DFT results

rhombohedral ordered HgSe0.4Te0.6 in R3m, +3% equibiaxial strain in (001)
functional: GGA-PBE
average volume per atom: 35.6 Å³/atom

TiSiO4 in Cmmm
functional: GGA-PBEsol
average volume per atom: 9.1 Å³/atom

tetragonal CdMgZn2Se4 in P-42m
functional: GGA-PBE
average volume per atom: 25.9 Å³/atom

tetragonal La2AgCuGe4 in P-4m2
functional: MACE-MPA-0 (machine-learned potential)
average volume per atom: 22.8 Å³/atom

cubic AgCuNiSn in F-43m
functional: GGA-PBE
average volume per atom: 15.6 Å³/atom

NbWCrN3 in P3m1
functional: r²SCAN
remark: not the ground state; doubtful: the cells may be in different spin or electronic states, so their differences needn't come from the stated change
average volume per atom: 9.8 Å³/atom

trigonal Ni2Al in P-3m1
functional: MEAM (force field)
remark: doubtful: this method may have relaxed the cell to another structure than the given one
average volume per atom: 11.6 Å³/atom

trigonal Tl2LiInCl6 in P-3m1
functional: PET-OMat-S (machine-learned potential)
average volume per atom: 28.9 Å³/atom